BaLaS2H (P4/nmm) by hybrid DFT (HSE06) → theoretical smallest valence-to-conduction band gap at the same k-point 1.017 eV
C4H12F4O2S2Pb2 (P-1), at 4.5 GPa by mTASK → theoretical band gap 6.02 eV